| crystal | system | theory | upward displacement of the Pt atom at 214.26 fs [angstrom] | upward displacement of the Pt atom at 286.26 fs [angstrom] |
|---|---|---|---|---|
| clean (100)-oriented platinum surface | recoil ejection of Pt from the surface, Pt PKA (outermost, 8 Pt–Pt bonds to the surface), E_PKA = 7.418 eV at 0° to the outward normal, 1.23 nm² cell, 0 K, 1 trajectory | r2SCAN molecular dynamics | 3.53 | 4.04 |